Task: estimate the PBEsol result for La2ScAlO6 (R-3, no. 148) (under biaxial strain of +0.8% in the (0001) plane) (remark: without LO-TO splitting).
Answer: highest zone-center phonon frequency 706 cm-1

Q: What does PET-OMAD-S+D3(BJ) (machine-learned potential) give for an isolated sheet of Al4TeSe2S (uniaxial strain εyy = +1%, y in-plane and ⊥ shortest lattice vector) (remark: without LO-TO splitting)?
A: The highest zone-center phonon frequency is 453 cm-1.